First-principles data

crystal & space group & case & method & remark & result & experimental value \\
\hline
rock-salt MgSe & Fm-3m & -0.75% uniaxial strain along [111] & PET-MAD-S 1.6 (machine-learned potential) & - & ΔE vs. the undeformed cell 0.446 meV per atom; uniaxial stress (tension positive) -0.909 GPa & - \\
La3Bi6SbAs2 & C2/m & +1% biaxial strain in the (010) plane, other dimensions held & r²SCAN & without LO-TO splitting & maximum zone-center phonon frequency (no LO-TO splitting) 131 cm-1 & - \\
silver aluminum sulfide (AgAlS$_2$) & P$\bar{4}$m2, no. 115 & - & r²SCAN+SOC & - & formation enthalpy -0.90 eV/atom & - \\
CrBr$_2$Cl & P1, no. 1 & - & rVV10 & without LO-TO splitting & maximum zone-center phonon frequency (no LO-TO splitting) 316 cm-1 & - \\
Ag$_2$CuSbTe$_4$ & I$\bar{4}$2m, no. 121 & uniaxial [100] strain of +2% & r²SCAN+rVV10 & - & volume per atom 30.8 A^3/atom & - \\
MgZn$_2$Se$_3$ & P3m1, no. 156 & - & rSCAN & - & calculated band gap 2.09 eV & - \\
InGa$_4$AsP$_4$ & R3m, no. 160 & - & GGA-PBEsol & - & C13 38.45 GPa; C33 158.4 GPa; C44 39.72 GPa; isotropic Poisson ratio (VRH) 0.254; empirically estimated Vickers hardness 6.813 GPa; aggregate compressional wave velocity V$_P$ 5.486 km/s & - \\
Au4Se4Br3F & P1 & - & GGA-PBEsol & without LO-TO splitting & maximum zone-center phonon frequency (no LO-TO splitting) 511 cm-1 & - \\
L11 PtCu & R-3m & +1.5% biaxial strain in the (11-20) plane & MEAM (force field) & - & wavenumber of the lowest-lying optical phonon at the Brillouin zone centre (negative if imaginary) 90.04 cm-1 & - \\
TiTa$_2$C$_3$ & Immm, no. 71 & - & HSE & - & wavenumber of the lowest-lying optical phonon at the Brillouin zone centre (negative if imaginary) 143.2 cm-1 & - \\
Ag$_3$TiAl$_4$ & P4/mmm, no. 123 & - & r²SCAN+rVV10 & - & volume per atom 16.1 A^3/atom & - \\
Ta$_2$Ti$_2$CN$_3$ & P3m1, no. 156 & - & MACE-MPA-0 (machine-learned potential) & without LO-TO splitting & maximum zone-center phonon frequency (no LO-TO splitting) 528 cm-1 & - \\
LiHgN & R3m & - & LDA & - & formation enthalpy -0.52 eV/atom & - \\
Mo2WRu3Ni6 & C2/m & -3.6% biaxial strain in the (001) plane & GGA-PBEsol & without LO-TO splitting & maximum zone-center phonon frequency (no LO-TO splitting) 308 cm-1 & - \\
HfTi3Zr4N2 & Fmmm & - & GGA-PBEsol & - & aggregate compressional wave velocity V$_P$ 5.941 km/s; transverse acoustic velocity v$_T$ in polycrystalline form 3.266 km/s; Debye temperature derived from elastic moduli 426.4 K & - \\
K$_2$BaS$_2$ & I4/mmm, no. 139 & - & LDA+SOC & doubtful & CBM effective mass 0.57 mₑ & - \\
AgTlSe & Pnma, no. 62 & -2.4% isotropic strain within the (010) plane & r²SCAN & without LO-TO splitting & maximum zone-center phonon frequency (no LO-TO splitting) 159 cm-1 & - \\
sulfur (S) & P3$_2$21, no. 154 & uniaxial [0001] strain of +0.75% & HSE06+D3 & - & mean transverse strain ε$_{trans}$ -0.112 % & - \\
YFe2GeSi & I4mm & - & rMS-RPBEl & doubtful & formation enthalpy -0.54 eV/atom & - \\
CsRbK2Au2Bi2 & Pm & - & AM05 & doubtful: it includes the strain energy of another functional's geometry & mixing energy relative to CsK$_3$Au$_2$Bi$_2$ and CsRb$_3$Au$_2$Bi$_2$ in the Pm structure 4.764 meV per atom & - \\
Fe$_6$ZnSi & P4/mmm, no. 123 & - & SOGGA11 & - & formation enthalpy -0.08 eV/atom & - \\
TiCoSi & P$\bar{6}$2m, no. 189 & uniaxial [11$\bar{2}$0] strain of +2.4% & r²SCAN & - & density of states within about 0.2 eV of the Fermi energy 0.701 states/eV per atom; ΔE vs. the undeformed cell 6.036 meV per atom; uniaxial stress (tension positive) 6.040 GPa & - \\
cadmium selenide (CdSe) & P4$_2$/mnm, no. 136 & - & WC & - & calculated band gap 0.75 eV & CdSe (hexagonal, P63mc): band gap = 1.7 eV \\
IrRh$_5$Ni$_3$ & P31m, no. 157 & cell parameters taken from Co$_5$IrNi$_3$ & r²SCAN & - & calculated band gap 0.00 eV & - \\
ScGaAl$_2$O$_6$ & R3m, no. 160 & - & HSE & - & calculated band gap 4.92 eV & - \\
Zr$_2$Al & I4/mcm, no. 140 & cell parameters taken from Zr$_2$Si & LDA & - & density of states within about 0.2 eV of the Fermi energy 0.963 states/eV per atom & - \\
CaPbCdO$_2$Br$_2$ & Cm, no. 8 & - & vdW-DF-C09 & - & CBM effective mass 0.65 mₑ & - \\
H$_3$BOF$_4$ & P$\bar{1}$, no. 2 & - & v2-sregTM & - & calculated band gap 7.94 eV & - \\
AlPdAu$_6$ & I4/mmm, no. 139 & cell parameters taken from MgPdAu$_6$ & LAK & - & density of states within about 0.2 eV of the Fermi energy 0.273 states/eV per atom & - \\
HfZrRh$_2$As$_2$ & R3m, no. 160 & - & GGA-PBEsol & without LO-TO splitting & maximum zone-center phonon frequency (no LO-TO splitting) 231 cm-1 & - \\
Ga$_3$Al$_3$N$_2$As$_4$ & P3m1, no. 156 & - & GGA-PBEsol & - & formation enthalpy -0.21 eV/atom & - \\
CoNiZn$_2$ & P4/mmm, no. 123 & - & GGA-PBEsol & - & C13 163.4 GPa; C33 215.3 GPa; C44 135.9 GPa; direction-averaged ω$_p$ 4.326 eV; in-plane Drude plasma frequency 4.484 eV; Drude plasma energy ħω_p along the c axis 3.992 eV & - \\